r²SCAN+rVV10 gives C<sub>8</sub>H<sub>12</sub>CdN<sub>6</sub>O<sub>4</sub>S<sub>2</sub> [P2<sub>1</sub>/c, no. 14] an occupation n_4d per Cd atom of 10, an occupied Cd 4d band centre relative to the VBM of -7.11 eV, an occupation n_2p per C atom of 2.4, an occupied C 2p band centre relative to the VBM of -5.60 eV, an occupation n_2p per O atom of 5.0 and an occupied O 2p band centre relative to the VBM of -4.65 eV. r²SCAN + spin-orbit coupling gives MgTl2GeCl6 [R-3, rhombohedral] a VB spin splitting of 0.00 meV, a k-linear spin-splitting coefficient of the valence band of 0.00 eV Å, a conduction-band spin splitting of 0.00 meV and a spin-splitting strength α in the conduction band of 0.00 eV Å. DFT-r2SCAN predicts that Zr6WIr5 [Immm] has a CIELAB lightness L* of 78, a colour parameter a* of 2, a b* value of 3 and a C* of 4. r²SCAN+rVV10 gives FrPd<sub>2</sub>S<sub>3</sub> [R-3m, no. 166] a first-neighbor distance r(Pd–S) of 2.34 angstrom and a first-neighbor distance r(Fr–Pd) of 3.60 angstrom. r²SCAN+U gives ScUO<sub>4</sub> [P2<sub>1</sub>/c, no. 14] a calculated energy band gap of 2.2 eV. DFT-r2SCAN predicts that Eu(OH)At [Pnma] has a Eu magnetic moment of 6.74 μB. DFT-r2SCAN predicts that Mg3CuGa12 [P4/mmm] has a mean atomic volume of 17 Å3/atom. DFT-r2SCAN gives Ca4Ru2O9 [P21/c] a hydrostatic pressure coefficient of the energy gap of -5.1 meV/GPa, a calculated volumetric deformation potential of the energy gap of 0.73 eV, a calculated hydrostatic deformation potential of the lowest direct gap (dE/d ln V) of 0.68 eV, a volume scaling exponent of the magnetic moment of 0.33 and a bulk modulus B of 144 GPa. DFT-r2SCAN predicts that SrWON2 [Pmc21] has an average electron effective mass of 0.51 m_e. DFT-r2SCAN predicts that Y<sub>3</sub>Fe<sub>7</sub>Al<sub>2</sub> [R-3m, no. 166] has a modulus of elasticity in shear of 63.5 GPa, a Young's modulus of elasticity of 155 GPa, a Poisson ratio of 0.22, a theoretical density of 6.06 g/cm^3, a bulk modulus B of 94.1 GPa and an A<sub>U</sub> of 0.06. DFT-r2SCAN predicts that CaAu<sub>4</sub>Zn<sub>2</sub>Sn [R-3m, no. 166] has a density of states at the Fermi level with spin-orbit coupling of 0.41 per eV per atom. DFT-r2SCAN gives CaPtGe<sub>2</sub> [Immm, no. 71] a mean atomic volume of 20 Å3/atom. DFT-r2SCAN gives FeRh<sub>4</sub>Ge<sub>2</sub> [R-3m, no. 166] a maximum ρλ over the transport axes of 24.5 ×10⁻¹⁶ Ω m² and a spin polarization P of the electric current of 72 %. DFT-r2SCAN predicts that La<sub>2</sub>NiB<sub>10</sub> [Pbam, no. 55] has a maximum ρλ over the transport axes of 33.2 ×10⁻¹⁶ Ω m². DFT-r2SCAN gives Ti5Nb2Au [I4/mmm] a mean atomic volume of 17 Å3/atom. DFT-r2SCAN gives AuSnNb<sub>2</sub>S<sub>4</sub> [P-3m1, no. 164] an average Bader charge of Au of 0.17 e, an average Bader charge of Sn of 0.43 e, an average Bader charge of Nb of 1.55 e and an average Bader charge of S of -0.93 e. DFT-r2SCAN predicts that AcNiSi<sub>3</sub> [I4mm, no. 107] has an ε″ (interband, 0.5 eV) of 29, an ε″ (interband, 0.75 eV) of 33, an ε″ (interband, 1 eV) of 28, an ε″ (interband, 1.25 eV) of 28, an ε″ (interband, 1.5 eV) of 23 and an ε″ (interband, 2 eV) of 26. DFT-r2SCAN predicts that La<sub>2</sub>Ir<sub>2</sub>In [C2/c, no. 15] has an average Bader charge of La of 1.43 e, an average Bader charge of Ir of -1.38 e and an average Bader charge of In of -0.11 e. r²SCAN+rVV10 predicts that Hf<sub>4</sub>Bi<sub>3</sub>Te [Pmmn, no. 59] has an electric field gradient V<sub>zz</sub> at Te of 7.58 ×10²¹ V/m² and an EFG asymmetry parameter η at the Te site of 0.32. DFT-r2SCAN predicts that La<sub>3</sub>Ni<sub>2</sub>Cu<sub>2</sub>Si<sub>4</sub> [Immm, no. 71] has an elastic constant C<sub>44</sub> of 54.9 GPa, an elastic constant C<sub>55</sub> of 52.0 GPa and an elastic constant C<sub>66</sub> of 51.1 GPa. r²SCAN+rVV10 gives CuC<sub>3</sub>N<sub>3</sub>H<sub>4</sub>Br [P-1, no. 2] a Br quadrupolar coupling constant C<sub>Q</sub> (absolute value) of 86.9 MHz and a highest Br NQR frequency of 45.1 MHz. DFT-r2SCAN predicts that CoIr [Pmmn, no. 59] has a plasma energy of 4.95 eV, a Fermi velocity v<sub>F</sub> (rms) of 3.91 ×10⁵ m/s, a ρ<sub>0λ</sub> product of 8.66 ×10⁻¹⁶ Ω m², a smallest intraband plasma frequency of 3.69 eV, a maximum Drude plasma frequency of 5.80 eV and a product of bulk resistivity and mean free path (ρ<sub>0λ</sub>) along the optimal axis of 7.03 ×10⁻¹⁶ Ω m². r²SCAN+rVV10 gives KLi<sub>2</sub>CuI<sub>4</sub> [I-42m, no. 121] a mean K Bader volume of 22.1 Å³, a mean Li Bader volume of 4.6 Å³, a mean Cu Bader volume of 15.9 Å³ and a mean I Bader volume of 52.3 Å³. r²SCAN+rVV10 predicts that La<sub>2</sub>CuScTe<sub>5</sub> [Cmc2<sub>1</sub>, no. 36] has a hydrostatic pressure coefficient of the energy gap of -23.3 meV/GPa, a calculated volumetric deformation potential of the energy gap of 1.33 eV, a calculated hydrostatic deformation potential of the lowest direct gap (dE/d ln V) of 1.33 eV and a bulk modulus B of 56.9 GPa. r²SCAN+U predicts that Li4CrSbO6 [C2] has a mean atomic volume of 9 Å3/atom. r²SCAN+rVV10 gives C<sub>17</sub>H<sub>13</sub>IN<sub>2</sub>O<sub>2</sub>Pd [P-1, no. 2] a mean atomic volume of 11 Å3/atom. DFT-r2SCAN gives Li<sub>2</sub>Sr<sub>3</sub>Zn<sub>2</sub>P<sub>4</sub> [P-3m1, no. 164] a VB1–VB2 splitting of 0.00 eV. DFT-r2SCAN predicts that Ba2Ag2Zn3 [C2/m] has an ε″ (interband, 3 eV) of 6.8 and an ε″ (interband, 5 eV) of 3.5. r²SCAN+rVV10 gives Tl4Bi2S5 [Pnma] an electron effective mass for density of states calculations of 0.44 m_e, a 300 K effective density of conduction-band states N<sub>C</sub> of 7.3e+18 per cm³, a CB1–CB2 separation of 0.00 eV, a hole effective mass of 0.57 m_e, a density-of-states mass m<sub>d</sub>* for holes of 0.80 m_e and an effective valence band density of states (300 K) of 1.8e+19 per cm³. DFT-r2SCAN gives Ba<sub>3</sub>Pd<sub>2</sub>In<sub>4</sub> [C2/m, no. 12] an elastic constant C<sub>11</sub> of 61.7 GPa, an elastic constant C<sub>12</sub> of 30.6 GPa, an elastic constant C<sub>13</sub> of 25.6 GPa, an elastic constant C<sub>22</sub> of 75.7 GPa, an elastic constant C<sub>23</sub> of 28.9 GPa and an elastic constant C<sub>33</sub> of 45.3 GPa. r²SCAN+rVV10 shifted to the HSE06 gap predicts that Rb2CuScCl6 [Fm-3m] has an energy at which direct absorption first reaches 10 per micrometre of 4.42 eV, an optical absorption coefficient for vertical transitions at a wavelength of 589 nm of 0.00 per μm and an ideal solar conversion efficiency of a 0.5 micron thick PV cell without phonon-assisted absorption of 0.4 %. r²SCAN+rVV10 predicts that Sr<sub>4</sub>SiAs<sub>4</sub> [P4<sub>2</sub>/nmc, no. 137] has an average electron effective mass of 0.65 m_e.